Simulation summary

With RPBE, we obtain for interfacial S in the Cu(111)/N-TaN(0001) coincidence interface (N-terminated TaN, WC structure type) (one solute per 0.66 nm² of interface, lattice-matched at 4:3 surface cells with a 30° twist, mismatch strain of -0.6% and -0.6% taken up by TaN) (remark: not checked against measurements; an idealized interface, with no sites tried inside the TaN) a segregation energy from a substitutional site in bulk Cu (negative if bound) (most stable site) of -0.01 eV.
With one-shot HSE06 on r2SCAN+rVV10 orbitals and geometries, we obtain for a free-standing rutile (P42/mnm) TiO$_{2}$(101) slab with 6 cation layers (2 by 1 cell, each surface having taken up 2 HF for every 50 Å²) (remark: not checked against measurements; sensitive to the arrangement of H; one-shot gaps come out too wide in this compound; the k-mesh can miss a band edge) an electron affinity (from the bulk band edge, mean of both faces) of 4.59 eV.
With optB88-vdW//rev-vdW-DF2, we obtain for the reaction NHNH* → NHN* + H* on Ni(111) (remark: the same calculation in rev-vdW-DF2 missed its lab check) an activation barrier from the adsorbed reactant of 1.06 eV and an energy of the transition state relative to the gas-phase reactant of -0.81 eV.
Calculations on ZrCl$_{4}$ adsorbed on TiN(111) terminated by a complete O layer on the sites of the next N layer (intact molecule, surface coverage 1.08 nm^-2) with r2SCAN+rVV10 (remark: an idealized termination; at best metastable, as a reacted form is lower in r2SCAN+rVV10) yield a deformation energy of the surface of 0.01 eV, a deformation energy of the adsorbate of 0.01 eV, an interaction energy of the deformed adsorbate and surface of -0.51 eV, a nonlocal dispersion term of the adsorption energy of -0.38 eV, a zero-point energy change on adsorption of 0.01 eV and a highest harmonic wavenumber of the adsorbate of 425 cm-1.
Calculations on a Pbcn ZrO$_{2}$ (100) slab in vacuum (6 cation layers) (H$_{2}$O adsorbed on both surfaces at 2 per 29 Å² each, indexed to lattice parameters 5.0, 5.6 and 5.2 Å) with r2SCAN+rVV10 (remark: not checked against measurements; the Pbcn crystal isn't quite a minimum; sensitive to the arrangement of H) yield a magnitude of the difference between its faces' vacuum levels of 0.00 eV and a change in ionisation energy from the bare film (from the bulk band edge, mean of both faces) of -1.95 eV.
With r2SCAN+rVV10//rev-vdW-DF2, we obtain for CH$_{3}$N* dissociation to CH$_{2}$N* + H* on the CoAl(110) surface exposing both Al and Co (remark: not checked against measurements; the slab's lower magnetic state isn't used) a reaction energy (each species adsorbed separately) of -0.58 eV.
With CCSD(T)//ωB97X-D3(BJ), we obtain for AlCl(OSiH$_{3}$) → AlCl + SiH$_{3}$O (gas phase) (remark: not checked against measurements) a bond dissociation energy at 0 K of 3.75 eV.
Calculations on electron-impact cracking of Zn(OH)$_{2}$ gas to Zn(OH)⁺ + OH + 2e⁻ with r2SCAN-D4//ωB97X-D3(BJ) (remark: not checked against measurements) yield a thermochemical threshold energy at 0 K of 12.95 eV.
Calculations on an O atom (neighbours Zn at 1.95 Å (which has 4 O), Zn at 1.98 Å (3 O), In at 2.08 Å (5 O), Zn at 2.23 Å (5 O); 2.74 Å from the defect) at an O vacancy holding one H (charge -1; as H on metal; the missing O was bonded to 2 In, 1 Ga and 1 Zn; nearest metals In at 1.6 Å, In at 2.0 Å, Zn at 2.2 Å, Ga at 3.3 Å and Ga at 3.4 Å) in InGaZnO$_{4}$ in the amorphous phase with r2SCAN ΔSCF (remark: not checked against measurements; a learned potential made the glass; metals trap two of the electrons, and in HSE06 such forms are almost never as stable as charge +1; without the cell's charged background, about 0.2 eV higher per unit of positive charge) yield a core-level O 1s binding-energy shift (relative to its element's mean in the defect-free film) of -0.33 eV.
Calculations on the reaction W(CO)6 → W(CO)5* + CO* (dissociative adsorption) on bare Mo(110) (1.12 nm² cell) with rev-vdW-DF2//r2SCAN+rVV10 (remark: not checked against measurements) yield an adsorption energy before reaction (negative if bound) of -4.74 eV, a reaction energy (from the separated reactants to the product) of -5.07 eV and a reaction energy (from the separated reactants to the product, at the best site found) of -5.62 eV.
With detailed balance with unit sticking on rev-vdW-DF2, we obtain for CpH adsorbed on Si-terminated ZrSi2(021) (axes c < a < b) (remark: this method missed its lab check on binding energies) a log10 of the desorption rate constant in s⁻¹ (200 °C) of 2.8, a log10 of the desorption rate constant in s⁻¹ (300 °C) of 5.4 and a log10 of the desorption rate constant in s⁻¹ (400 °C) of 7.3.
With HSE06 + Boltzmann transport with a constant mean free path, we obtain for Zr$_{5}$Al$_{3}$C (P6$_{3}$/mcm, no. 193) (r2SCAN-relaxed structure) (remark: not checked against measurements) a transverse orbital magnetoresistance Δρ/ρ (averaged over three axes, with field times mean free path at 100 T nm) of 2.4 %, a transverse orbital magnetoresistance Δρ/ρ (averaged over three axes, with field times mean free path at 1000 T nm) of 60 %, a longitudinal orbital magnetoresistance Δρ/ρ (averaged over three axes, with field times mean free path at 100 T nm) of 1.4 % and a longitudinal orbital magnetoresistance Δρ/ρ (averaged over three axes, with field times mean free path at 1000 T nm) of 30 %.
Calculations on substitutional Ag on the Hf site in monoclinic hafnia (P2$_{1}$/c, no. 14) (in the q = -3 charge state) with r2SCAN yield a Bader charge of O (one atom 2.3 Å from the defect's centre, the lower in value of 2 sorts there) of -1.30 e, a Bader charge of O (mean over 2 atoms 2.3 Å from the defect's centre, the higher in value of 2 sorts there) of -1.23 e, a Bader charge of O (one atom 2.4 Å from the defect's centre) of -1.30 e, a Bader charge of O (mean over 2 atoms 2.5 Å from the defect's centre, the lower in value of 2 sorts there) of -1.32 e, a Bader charge of O (one atom 2.5 Å from the defect's centre, the higher in value of 2 sorts there) of -1.25 e and a Bader charge of Hf (mean over 2 atoms 3.3 Å from the defect's centre) of 2.63 e.
With transition-state theory on r2SCAN+rVV10, we obtain for one Ne atom in SiO$_{2}$ glass with six Si atoms per OH group (represented by Si$_{36}$O$_{75}$H$_{6}$) (diffusion bottleneck in one simulation cell, ring of 13 Si + 13 O, center 1.86 Å from the nearest unperturbed host atom, closest contact d(Ne–H) = 2.26 Å) (remark: not checked against measurements; the glass is a bond-switching model; the top is approximate, as no saddle converged; uncertain by an order of magnitude or more; a real film may be far more permeable) a log10 of the permeability in mol/(m s Pa) (that cell's, dilute gas, 25 °C) of -19.0, a log10 of the permeability in mol/(m s Pa) (that cell's, dilute gas, 200 °C) of -17.1 and a log10 of the permeability in mol/(m s Pa) (that cell's, dilute gas, 400 °C) of -16.1.
Calculations on interstitial Ru in diamond-cubic Ge (Fd-3m) (in the lowest form on its migration path) with r2SCAN (remark: this method missed its lab check) yield an isotropic principal value of the elastic dipole (positive if it expands the crystal) (charge 0) of 3.8 eV.
Calculations on one Cs atom on free-standing nanoporous graphene with a F-terminated one-ring pore (6 C atoms removed, 6 rim atoms each bonded to one F) with rev-vdW-DF2 on r2SCAN+rVV10 geometries (remark: not checked against measurements) yield a barrier to pass through the sheet from where it lands of 3.20 eV.
Calculations on interstitial O in amorphous In-Ga-Zn oxide (In:Ga:Zn = 2:3:1) (at a site where it rests at charge 0 as a peroxide ion, with O bonded to Ga at 1.97 Å, In at 2.33 Å, In at 2.58 Å, and O bonded to In at 2.29 Å, In at 2.43 Å) with HSE06 (remark: a learned potential made the glass; not checked against measurements, and a related check on crystals missed; the RPA puts such levels lower in energy; one site in one model) yield a transition level below conduction band (0/-2) of 1.26 eV.
With ωB97X-D3(BJ), we obtain for gaseous NbI3⁻ (quartet, anion of: niobium triiodide) a harmonic wavenumber (mode 1 of 6 in ascending order) of 34 cm-1, a harmonic wavenumber (mode 2 of 6 in ascending order) of 35 cm-1, a harmonic wavenumber (mode 3 of 6 in ascending order) of 45 cm-1, a harmonic wavenumber (mode 4 of 6 in ascending order) of 146 cm-1, a harmonic wavenumber (mode 5 of 6 in ascending order) of 239 cm-1 and a harmonic wavenumber (mode 6 of 6 in ascending order) of 239 cm-1.
With a collision-limit estimate on r2SCAN-D4//PBE0-D3(BJ), we obtain for the gas-phase reaction Hf(NMe2)3(SH) → Hf(NMe2)3 + SH (remark: not checked against measurements) a log10 of an upper bound on the high-pressure rate constant in s⁻¹ (200 °C) of -28.1, a log10 of an upper bound on the high-pressure rate constant in s⁻¹ (300 °C) of -20.2 and a log10 of an upper bound on the high-pressure rate constant in s⁻¹ (400 °C) of -14.6.
Calculations on the reaction cyclo[CH2CH2CH2CH2CH2CH2CH2CH2]* → cyclo[CH2CH2CH2CH2CH2CH2CH2CH]* + H* on Si-terminated PtSi(011) (axes b < a < c) with harmonic transition-state theory on optB88-vdW//rev-vdW-DF2 (remark: the same calculation in rev-vdW-DF2 missed its lab check on barriers) yield a log10 of the forward rate constant in s⁻¹ (200 °C) of -0.6, a log10 of the forward rate constant in s⁻¹ (300 °C) of 1.6, a log10 of the forward rate constant in s⁻¹ (400 °C) of 3.2, a log10 of the backward rate constant in s⁻¹ (300 °C, per site at unit coverages) of -6.0 and a log10 of the reaction probability per collision from the gas (300 °C) of -8.6.
Calculations on interstitial O$_{2}$ in amorphous Ga-Zn-O (Ga:Zn = 1:5) (at a site beside a void where it rests at charge 0 as a triplet O2 molecule, with O bonded to Zn at 2.29 Å, and O bonded to Zn at 2.44 Å) with HSE06 (remark: a learned potential made the glass; not checked against measurements, and a related check on crystals missed; one site in one model; includes a lasting rearrangement of the glass) yield a transition level below conduction band (0/-2) of 0.78 eV and a transition level below conduction band (-1/-2) of 0.70 eV.
Calculations on wurtzite AlN co-doped with Ca (16.7% of cation sites) and V (8.33% of cation sites) (fully relaxed, one Al$_{36}$Ca$_{8}$V$_{4}$N$_{48}$ SQS, uniform switching through the layered hexagonal (P6_3/mmc) structure) with r2SCAN+rVV10 (remark: not checked against measurements) yield a switching barrier of 228.6 meV per formula unit, an energy of the reversed state relative to the start, with the dopants left in place of 19.3 meV per formula unit and a spontaneous polarization (half the charge switched along c) of 126.5 μC/cm².
With RPBE//rev-vdW-DF2, we obtain for CHC on the Si-terminated (110) surface of Mo$_{5}$Si$_{3}$ (remark: the same calculation in rev-vdW-DF2 missed its lab check) a formation energy (against CH4(g) and H2(g)) of 3.45 eV.
With r2SCAN+rVV10, we obtain for the reaction NH3(g) → NH2* + H* (dissociative adsorption) at two neighbouring atoms of a step's edge (bare Si and bare Si) on otherwise H-covered 4H-SiC(000-1) with bilayer steps (2.62 nm² cell) (remark: this method missed its lab check on barriers; a spin crossing wasn't calculated; a structure isn't fully relaxed; its electronic state is in doubt) a transition-state energy (relative to the separated reactants) of -1.15 eV.